Compound, Functional, G0W0 ionization potential [eV], G0W0 electron affinity of the most stable surface [eV], experimental value
epsilon-molybdenum trioxide(001) slab, band alignment in G0W0 (on r²SCAN's bands), 9.69, 6.02, "MoO3 (Pnma): ionisation energy 9.5 eV, electron affinity 6.4 eV"